- tetragonal Pd2CoIn in P4/mmm: HSE lowest optical phonon at the zone centre (negative if imaginary) 115.2 cm⁻¹